Computed values

Formula, Space group, Method, Remark, Calculated VBM–CBM gap [eV]
MgCrP4O12, "C2/c, No. 15", r2SCAN+U, -, 1.75
MnCo2Ni8, "C2/m, No. 12", DFT-r2SCAN, -, 0.00
CaVAs2O7, P21/c, DFT-HSE06, -, 3.74
Ba2EuPuO6, "P2_1/c, No. 14", DFT-HSE06, -, 3.12
AuTe2S, "P-1, No. 2", DFT-HSE06, -, 0.00
MnN2Cl2, "C2/m, No. 12", DFT-HSE06, -, 5.22
RbNaMgBr4, "P2_1/m, No. 11", r2SCAN+rVV10, -, 4.68
Na2Pb3Cl8, "C2/m, No. 12", DFT-HSE06, -, 4.38
KTl3In2Cl6, C2/m, DFT-HSE06, -, 2.85
Ra2ZnReO6, Fm-3m, DFT-HSE06, -, 1.25
Nd3FeGaSe7, "P6_3, No. 173", DFT-HSE06, 4f levels left out, 2.35
SrPd4Sn12, Im-3, DFT-r2SCAN, -, 0.00
Ra2Ca(BO3)2, "C2/m, No. 12", DFT-HSE06, -, 5.81
Tl3Ho3US8, "R-3m, No. 166", DFT-HSE06, 4f levels left out, 2.17
C8H12Br4CuN6, "P2_1/c, No. 14", DFT-HSE06, -, 2.30
CaPdO3, "P6_322, No. 182", DFT-HSE06, -, 3.43